[DFT (PBEsol)] LaIr₂SnGe (No. 129), indium replacing germanium, 1 in 8: substitution energy = 1.05 eV
[rVV10] AgGaP2S6 (C2): volume = 21.3 A^3/atom